Simulation summary

Crystal	Symmetry	Case	Method	Perpendicular strain ε$_{⊥}$ along the (0001) normal [%]
TiWTaC3	P3m1	-1% biaxial strain in the (0001) plane	PBEsol	0.841
CaGa$_{2}$P$_{2}$	#194	under biaxial strain of +0.8% in the (0001) plane	PBE	-0.400